Simulation summary

compound  space group  system  method  remark  result
gas-phase dissociative electron attachment e⁻ + MnCp(C2Me2)(CO) → MnCp(C2Me2)⁻ + CO  -  C2Me2: 2-butyne  r²SCAN-D4//ωB97X-D3(BJ)  not checked against measurements; a ground state's spin is unsure  thermodynamic threshold (T = 0 K) 0.94 eV
gallium nitride (GaN)  -  Li–Fe defect pair (Li_Ga–Fe_Ga), charge -1, spin 3, about Cs symmetry, nucleus: N with 3 Ga at 1.94 to 1.95 Å, 3.31 Å from the atom with the most spin  HSE  a state with opposed spins is lower; not HSE06's ground state  ¹⁴N Fermi contact hyperfine constant 4.79 MHz; ¹⁴N anisotropic hyperfine constant b (A∥ = a + 2b) 6.07 MHz; ¹⁴N quadrupole coupling constant e²qQ/h 4.36 MHz; electric field gradient asymmetry parameter 0.02; Voronoi spin population of the atom 0.794 electrons; integrated s spin density inside the atomic PAW sphere 0.020 electrons
low-cristobalite SiO2(101) carrying 4.9 single silanol (≡Si–OH) sites per nm²  -  etch step (*O)2SiCl2 + HCl(g) → (*O)SiCl3 + *OH (HCl breaking the Si-O back bond; once the site has reacted with 1 HCl), 1.63 nm² slab model  HSE06-D3(BJ)//r²SCAN+rVV10  not checked against measurements  adsorption energy E_ads before reaction (negative = exothermic) -0.44 eV; reaction energy from separated reactants to product 0.71 eV; ΔEr for the best of the sites examined (separated reactants to product) -0.01 eV
an extra Ni atom in amorphous GeSe  -  Fermi level at mid-gap  DD-PBE0 on r²SCAN geometries  not checked against measurements; a learned potential made the glass  lowest-energy charge state 0.00 e
clean Cu(111)  -  one impact of a neutral 25 eV Ar atom, normal incidence, impact parameters 1.39 and 1.43 Å to two top-layer Cu atoms, slab at 0 K, depth measured from the topmost host atom, positive inward  r²SCAN molecular dynamics  one trajectory, not a mean  kinetic energy of the substrate at t = 528 fs 3.42 eV
gas-phase reaction CH3CH2NCH2 → C2H5 + CH2N  -  -  r²SCAN-D4//PBE0-D3(BJ)  -  molar reaction enthalpy at 298 K 271.7 kJ mol⁻¹
amorphous 1:3:6 indium-gallium-zinc oxide  -  Zn atom (neighbours O at 1.83, 1.89 and 1.99 Å; nearest metal Zn at 2.82 Å; 2.47 Å from the defect) at an O vacancy (charge +2; the missing O was bonded to 1 Ga and 3 Zn; nearest metals Zn at 2.0 Å, Zn at 2.5 Å, Zn at 2.8 Å, Zn at 2.8 Å and Ga at 3.0 Å)  r²SCAN  such values missed their lab check; a learned potential made the glass; includes a lasting rearrangement of the glass  ⁶⁷Zn quadrupolar coupling constant C_Q 48.8 MHz; quadrupolar asymmetry parameter ηQ 0.69
hexagonal niobium nitride (NbN)  P-6m2  Be impurity, element-rich limits at μi = μi(pure element) or where a vacancy formation energy reaches zero, other compounds neglected  optB86b-vdW on r²SCAN geometries  the same calculation in r2SCAN missed its lab check  equilibrium activation energy Q for diffusion via Nb vacancies in the Nb-rich limit, measured from its lowest-energy site 6.54 eV; Nb-rich equilibrium activation enthalpy of diffusion via V_N, with its most stable site as the zero of energy 5.71 eV; N-rich equilibrium activation enthalpy of diffusion via V_Nb, with its most stable site as the zero of energy 2.59 eV; equilibrium activation energy Q for diffusion via N vacancies in the N-rich limit, measured from its lowest-energy site 12.44 eV
SiH3Cl* → SiH3* + Cl* step on a CoSi(100) slab with Co/Si termination and 3.2 Me-amd per nm² already adsorbed  -  1.56 nm² cell, Me-amd: N,N'-dimethylacetamidinate  optB88-vdW//rev-vdW-DF2  the same calculation in rev-vdW-DF2 missed its lab check on clean surfaces' barriers; the surface itself rearranges; the layer rearranges into a higher form than its reference, and a lower one may exist; it may split as it lands; the layer has a lower arrangement that the search missed  reaction barrier measured from the adsorbed reactant 0.70 eV
diamond-cubic Ge  Fd-3m  Al on Ge's site next to interstitial H, at the measured lattice, charge 0, Cs symmetry  HSE  the cell may be too small  H-Ge bond distance at the defect in the 64-site cell with one k-point 1.597 Å; Al-H bond distance at the defect in the 64-site cell with one k-point 1.697 Å
hydroxylated MgO(111) with 13.1 bridging OH per nm²  -  etch step *Mg + *OH + HCl(g) + H2O(g) → *Mg-Cl + H2O(g) + H2O(g) (HCl turning OH into H2O, with H2O as the proton's relay), 0.91 nm² slab model  r²SCAN+rVV10  the saddle covers only a later part of the step; the saddle may be that of another motion; charges from the smooth valence density  Bader charge of the reacting Cl atom at the transition state -0.79 e
OH-covered monoclinic HfO2(-111) (2.3 terminal OH nm⁻², 2.3 bridging OH nm⁻²)  -  band of the antisymmetric C-H stretch of CH2 bonded to C and Ga (mixed with the antisymmetric C-H stretch of CH3 bonded to C; one mode per cell) at the reacting site after the step O-H* + GaEt3 → O-GaEt2* + C2H6, A_cell = 1.3 nm²  r²SCAN+rVV10  such values missed their lab check in r2SCAN+rVV10; the product may have lower forms  band position (harmonic approximation) 3041 1/cm; Morse-corrected vibrational frequency 2907 1/cm; ω_harm (D in place of H) 2251 1/cm
gas-phase ligand-exchange reaction MoO2F2 + SiH(CH3)3 → MoH(O)2F + SiF(CH3)3  -  -  ωB97X-D3(BJ)  -  Mo–F interatomic distance for the bond that reacts in the first reactant 1.84 Å; Mayer bond order of the reacting Mo-F bond in the first reactant 0.82; net charge on the Mo atom in reactant 1 by Hirshfeld partitioning 1.10 e; separation between the Si and H atoms of the second reactant's reacting bond 1.49 Å; Mayer bond order of the reacting Si-H bond in the second reactant 0.94; Hirshfeld charge on Si in the second reactant 0.36 e
the gas-phase protolysis MoCl3I + HI → MoCl2I2 + HCl  -  -  transition-state theory with Eckart tunneling on ωB97M-V//ωB97X-D3(BJ)  this method missed its lab check on rates; part of the path wasn't followed, so the barrier may be higher  log₁₀ reaction probability per collision (100 °C, high-pressure limit) -11.3; log₁₀ reaction probability per collision (200 °C, high-pressure limit) -9.8; log₁₀ reaction probability per collision (300 °C, high-pressure limit) -8.7; log₁₀ reaction probability per collision (400 °C, high-pressure limit) -8.0
non-crystalline InGaZnO4 formed by cooling at 3 kelvin per picosecond  -  O atom (bonded to 1 In, 1 Ga and 1 Zn; 3.91 Å from the defect) at an O vacancy holding one H (charge -1; as H on metal; the missing O was bonded to 2 Ga and 2 Zn; nearest metals Ga at 1.6 Å, Zn at 1.7 Å, Zn at 2.0 Å, Ga at 2.5 Å and Zn at 3.4 Å)  HSE06 on r²SCAN geometries  such values missed their lab check; a learned potential made the glass; it may ionize in a larger cell; metals trap two of the electrons, and in HSE06 such forms are almost never as stable as charge +1  ¹⁷O QCC (C_Q) 5.11 MHz
clean β-Ga2O3(010) slab  -  C atom (bonded to H and 2 C; one of 3 alike) of intact adsorbed pyridine, at a coverage of 0.73/nm²  HSE06 ΔSCF on r²SCAN+rVV10 geometries  not checked against measurements; the surface is metastable, as it has a lower form  ΔBE(C 1s) relative to C bonded to H and 2 C in gas-phase pyridine, 3-atom average 0.78 eV
a 4-atom Bi cluster on bare rutile TiO2(110)  -  unreacted with the surface  GGA-PBEsol  the same calculation in r2SCAN+rVV10 missed its lab check; depends on the slab's thickness  E_upright/heaped − E_flat -0.96 eV
reaction Ni(CH2CHCH2)(Cp)* → Ni(CH2CHCH)(Cp)* + H* on Ni-terminated δ-Ni2Si(100) (axes b < a < c) precovered with 13.4 Si per nm²  -  lateral cell area: 1.05 nm²  optB88-vdW//rev-vdW-DF2  the same calculation in rev-vdW-DF2 missed its lab check on clean surfaces' barriers; the surface itself rearranges; it binds differently on the clean surface  ΔEa,app (covered − clean), with gas-phase reference states 1.94 eV
the reaction Ti(CH3NCH2)(N(CH3)2)* → Ti(N(CH3)2)* + CH3NCH2* on Al-terminated Al3Ti(110) precovered with 8.6 C per nm²  -  1.4 nm² cell  rev-vdW-DF2  the layer has a lower arrangement that the search missed; the barrier may be too high, as the path starts above the reactants' lowest state; the surface itself rearranges; may include a further rebuilding of the surface  Ti-N bond length in the transition state (breaking bond) 2.61 Å; magnitude of the imaginary frequency at the transition state in the rigid-slab approximation 60 1/cm; zero-point energy correction to the forward activation energy -0.06 eV
SiCl3F* → SiCl2F* + Cl* on Si-terminated HfSi(210) (b < c < a)  -  -  r²SCAN+rVV10//rev-vdW-DF2  the same calculation in rev-vdW-DF2 missed its lab check; the saddle is mainly another motion than the bond's breaking  reaction barrier measured from the adsorbed reactant 0.24 eV; Ea,app (from the gas-phase reactant) -0.41 eV
clean Mo(110)  -  band of the rock of CH2 bonded to two Mo and N (mixed with the twist of CH2 bonded to two Mo and N; one mode per cell) at the reacting site after the step NMe2* → MeN=CH2* + H* (earlier: NMe2 is adsorbed alone), A_cell = 1.1 nm²  rev-vdW-DF2  not checked against measurements; the product may have lower forms  IR band intensity per simulation cell (electric field along the surface normal) 1.1 km/mol
the reaction CH3CHCHN(CH3)CH3* → N(CH3)2* + CH3CHCH* on Ni/Si-terminated NiSi(010) (axes b < a < c)  -  -  harmonic transition-state theory on optB88-vdW//rev-vdW-DF2  the same calculation in rev-vdW-DF2 missed its lab check on barriers  log₁₀ of the forward rate constant kf (s⁻¹) at 200 °C 7.6; log₁₀ of the forward rate constant kf (s⁻¹) at 300 °C 8.8; log₁₀ of the forward rate constant kf (s⁻¹) at 400 °C 9.6; log10 kb (s⁻¹ per site, unit coverages) at 300 °C 2.4; common logarithm of the reaction probability per molecule striking the surface from the gas at 300 °C 0.0
Y/W co-substituted Pca2₁ ZrO2 (Y on 6.25% of cation sites, W on 3.12% of cation sites)  -  zero stress, one Zr29Y2WO64 special quasirandom structure (SQS)  HSE  not checked against measurements  calculated band-gap energy (counting any defect levels) 4.2 eV
AlAs (F-43m) with Mg on 6.25% of the Al sites (1.4×10²¹ cm⁻³)  -  periodic array of neutral dopants, at the undoped r2SCAN lattice, no spin-orbit coupling  TASK on r²SCAN geometries  the same calculation in HSE06 missed its lab check  calculated band-gap change ΔEg for jellium hole doping of the pure host to the same carrier concentration 0.056 eV; hole optical effective mass (undoped host, same hole concentration, jellium background) 0.579 m0; unscreened plasmon energy of the undoped host at matched hole density in a homogeneous neutralizing background 1.80 eV
Ga vacancy near the interface of coherently strained Al0.5Ga0.5N on GaN(0001)  -  in GaN, 1.0 Å from interface 1 (GaN (0001), Ga face, against Al0.5Ga0.5N), 4 N neighbours  HSE  one site in one model; a metastable level; the defect moves or rebonds away from this site; includes a wider rearrangement of the stack; this method missed its lab check  +3/+2 trap level above the GaN valence band edge 0.94 eV; (+3/+2) charge transition level below the CBM of GaN 2.27 eV; +3/+2 trap level above the Al0.5Ga0.5N valence band edge 1.31 eV; (+3/+2) charge transition level below the CBM of Al0.5Ga0.5N 2.83 eV
hafnon (hafnium silicate)  -  Ti–F defect pair (Ti_Hf–F_O), charge -1, spin 1, about Cs symmetry, nucleus: F with 1 Si at 1.65 Å and 1 Hf at 2.24 Å, part of the defect, 2.75 Å from the atom with the most spin  HSE  in a test radical the isotropic part was over 25% off the all-electron value  Fermi contact hyperfine constant for ¹⁹F 140 MHz; anisotropic hf coupling A_aniso of ¹⁹F (A∥ = A_iso + 2A_aniso) 10.7 MHz
a-Ga-Zn-O (cation ratio Ga:Zn = 2:1)  -  O atom (bonded to 1 Ga and 2 Zn; 3.15 Å from the defect) at interstitial H (charge -1; as H on metal; nearest metals Zn at 1.6 Å, Ga at 1.9 Å, Ga at 2.9 Å, Ga at 2.9 Å and Ga at 3.0 Å)  LAK on r²SCAN geometries  such values missed their lab check; a learned potential made the glass; usually not the lowest form at this charge  ¹⁷O QCC (C_Q) 4.43 MHz
the reaction Ru(dmbd)(CO)3* → Ru(CH3C(CH)C(CH2)CH3)(CO)3* + H* on Ru(10-15) precovered with 1.2 dmbd per nm²  -  1.69 nm² cell, dmbd: 2,3-dimethylbutadiene  harmonic transition-state theory on RPBE//rev-vdW-DF2  an adsorbed state may be short-lived; may be too fast, as any rise to the separated fragments isn't counted  log₁₀ of the forward rate constant kf (s⁻¹) at 200 °C 3.2; log₁₀ of the forward rate constant kf (s⁻¹) at 300 °C 4.6; log₁₀ of the forward rate constant kf (s⁻¹) at 400 °C 5.6
TiSi2O6 in the amorphous state  -  reaction Ti-O + NH3 → Ti-NH2 + H-O of one molecule with one Ti-O bond, at one 1.79 Å bond picked as typical, with the attacked Ti bonded to 4 O, and the leaving O to 1 Si and 1 Ti at an angle of 129° to the bond, in the product  r²SCAN+rVV10  a learned potential made the glass; other bonds change too; the attacked bond doesn't fully break  Ti–O distance (attacked atom to leaving atom) 2.16 Å; r(Ti_attacked–N_molecule) 2.05 Å; d(N_molecule–H_transferred) 2.40 Å; distance between the leaving-group oxygen and the transferring hydrogen 1.00 Å
aqueous species La(SO4)2(H2O)7⁻  -  capped square antiprismatic, singlet, ligand bound by 2 sulfuryl O; ligand, in any protonation state: sulfate  B3LYP-D4/C-PCM with no outer waters  -  highest harmonic frequency 3842 1/cm
ordinary Si-Si bond close to the interface of SiO2 with Si0.75Ge0.25(001) coherently strained to Si  -  1.6 Å into the Si0.75Ge0.25 from interface 1, total charge 0, reaction: Si-Si + H2S → Si-SH + H-Si  RPBE  one path at one site in one model; an end point may not be fully relaxed; more than one step, with one saddle converged; not checked against measurements  ΔETS vs. neutral site + H2S(g) 3.67 eV
hydroxylated monoclinic ZrO2(-111), with 4.5 bridging OH per nm²  -  surface Zr atom (bonded to 6 O, and to N of the adsorbate; 1.5 Å below the adsorbate-free surface's top heavy atom) beside the adsorbed product of the step O-Hf(NEtMe)3* + H2O → O-Hf(NEtMe)2(OH)* + HNEtMe (earlier: Hf(NEtMe)4 binds at O-H and loses NEtMe as HNEtMe), coverage 0.75 per nm²  r²SCAN+rVV10  the product may have lower forms  distance from Zr to its nearest bonded O neighbour 2.08 Å; length of the longest zirconium–oxygen bond 2.31 Å; surface–adsorbate Zr–N bond length 2.52 Å